formula & case & theory & remark & thermodynamic energy threshold E_thr at 0 K [eV] \\
\hline
gas-phase dissociative ionization e⁻ + MoCl3(PMe3)2 → MoCl3(PMe3) + PMe3⁺ + 2 e⁻ & - & B2GP-PLYP-D3(BJ)//ωB97X-D3(BJ) & not checked against measurements; a ground state's spin is unsure & 9.33 \\
RuI(g) + e⁻ → Ru⁻(g) + I(g) & - & r2SCAN-D4//ωB97X-D3(BJ) & not checked against measurements; includes a large, rough spin-orbit shift; an atom's spin-orbit lowering may be too small & 1.82 \\
gas-phase dissociative ionization e⁻ + AsPhCl2 → AsPhCl + Cl⁺ + 2 e⁻ & - & ωB97M-V//ωB97X-D3(BJ) & not checked against measurements & 16.18 \\
the gas-phase dissociative ionization e⁻ + pyrrolidine → C4H8N⁺ (SMILES [CH]1CCCN1) + H + 2 e⁻ & - & B2GP-PLYP-D3(BJ)//ωB97X-D3(BJ) & this method's mean absolute error is over its lab check's limit & 8.95 \\
electron-impact ion-pair formation from gas-phase Ta(CF₃)Cl₄ yielding TaCl₄⁺ and CF₃⁻ & - & B2GP-PLYP-D3(BJ)//ωB97X-D3(BJ) & not checked against measurements & 7.55 \\
reaction AsF₂Cl(g) + e⁻ → AsF₂⁺(g) + Cl(g) + 2e⁻ & - & ωB97M-V//ωB97X-D3(BJ) & not checked against measurements & 12.49 \\
gas-phase dissociative ionization e⁻ + ZrF4(NHMe2) → ZrF3(NHMe2) + F⁺ + 2 e⁻ & - & ωB97M-V//ωB97X-D3(BJ) & not checked against measurements & 24.21 \\
gas-phase ion-pair formation e⁻ + TeH(OMe) → TeH⁻ + OCH3⁺ (rearranged) + e⁻ & - & r2SCAN-D4//ωB97X-D3(BJ) & not checked against measurements & 7.26 \\
gas-phase dissociative ionization e⁻ + C3H8 → nPr + H⁺ + 2 e⁻ & parent molecule: propane & B2GP-PLYP-D3(BJ)//ωB97X-D3(BJ) & this method's mean absolute error is over its lab check's limit & 17.78 \\
electron-impact fragmentation of ReOF₂ gas into the cation ReF₂⁺ and the atomic anion O⁻ & - & r2SCAN-D4//ωB97X-D3(BJ) & not checked against measurements & 14.56 \\
S-loss channel forming WCl₃⁻ in DEA to gaseous WSCl₃ & - & ωB97M-V//ωB97X-D3(BJ) & not checked against measurements & 2.91 \\
gas-phase dissociative ionization e⁻ + AsH2(NEt2) → AsH2⁺ + NEt2 + 2 e⁻ & - & CCSD(T)//ωB97X-D3(BJ) & not checked against measurements & 11.59 \\
reaction InI₃(g) + e⁻ → InI₂⁺(g) + I(g) + 2e⁻ & - & ωB97M-V//ωB97X-D3(BJ) & not checked against measurements & 9.89 \\
gas-phase electron-impact dissociative ionization e + MoH(CO)₄ → MoH(CO)₃⁺ + CO + 2e & - & CCSD(T)//ωB97X-D3(BJ) & not checked against measurements & 8.66 \\
the gas-phase ion-pair formation e⁻ + Co(SiCl3)(CO)3 → Co(SiCl3)(CO)2⁻ + CO⁺ + e⁻ & - & ωB97M-V//ωB97X-D3(BJ) & not checked against measurements; the double hybrid and the other functionals disagree & 12.74 \\
gas-phase dissociative ionization e⁻ + In(NMe2)2 → In(NMe2) + NMe2⁺ + 2 e⁻ & - & r2SCAN-D4//ωB97X-D3(BJ) & not checked against measurements; a ground state's spin is unsure; the ion is taken intact, though it has a lower isomer & 9.27 \\
gas-phase electron-impact dissociative ionization e + SnCl(NH₂)₂ → SnCl(NH₂)⁺ + NH₂ + 2e & - & PBE0-D3(BJ)//ωB97X-D3(BJ) & not checked against measurements & 10.16 \\
the gas-phase dissociative electron attachment e⁻ + TaF3Cl2 → TaF2Cl2 + F⁻ & - & ωB97M-V//ωB97X-D3(BJ) & not checked against measurements & 2.32 \\
the gas-phase dissociative electron attachment e⁻ + WCl2Br2 → WClBr2⁻ + Cl & - & PBE0-D3(BJ)//ωB97X-D3(BJ) & not checked against measurements & 1.93 \\
gas-phase dissociative ionization e⁻ + Al(OMe) → Al + OCH3⁺ (rearranged) + 2 e⁻ & - & CCSD(T)//ωB97X-D3(BJ) & not checked against measurements & 12.23 \\
the gas-phase dissociative electron attachment e⁻ + BH2(NEt2) → BH2 + NEt2⁻ & - & ωB97M-V//ωB97X-D3(BJ) & not checked against measurements & 4.97 \\
dissociation of an isolated CF₃CHF molecule into CF₃CF and H⁻ upon capture of a free electron & parent molecule: 1,2,2,2-tetrafluoroethyl radical & B2GP-PLYP-D3(BJ)//ωB97X-D3(BJ) & not checked against measurements & 3.67 \\
gas-phase dissociative ionization e⁻ + Al(O)Me → AlO + CH3⁺ + 2 e⁻ & - & r2SCAN-D4//ωB97X-D3(BJ) & not checked against measurements & 13.01 \\
gas-phase DEA channel Ga(PH₃) + e⁻ → Ga⁻ + PH₃ & - & r2SCAN-D4//ωB97X-D3(BJ) & not checked against measurements; an atom's spin-orbit lowering may be too small & -0.04 \\